Compound & Space group & measured & Method & ΔE_f [eV atom⁻¹] \\
\hline
orthorhombic copper monosulfide & Cmcm, no. 63 & CuS (P63/mmc): formation enthalpy = -53.1 kJ/mol (298 K) & GGA-PBE & -0.20 \\
NiBeP & Pnma, no. 62 & - & GGA-PBE & -0.35 \\
Cs₂RbScBr₆ & Fm3̄m, no. 225 & - & r²SCAN+rVV10 & -2.02 \\
SrCaCu & Pnma, no. 62 & - & GGA-PBE & -0.04 \\